Simulation summary

We ran r²SCAN+rVV10 on Sn2CuO3 (space group P2_1/m) and found that its density is 5.686 g/cm³, its mean distance to the nearest neighbour is 2.041 Å, its lattice constant a is 5.971 Å, its lattice constant b is 3.941 Å, its lattice constant c is 8.686 Å and its β of the conventional cell is 94.39 °.
When Y2PdZn (space group P4/mmm) is calculated with r²SCAN, the density is 6.591 g/cm³, the mean distance to the nearest neighbour is 3.045 Å, the lattice constant a is 3.545 Å, the lattice constant c is 7.008 Å and the mean distance from the Pd site to its 8 nearest neighbours is 3.031 Å.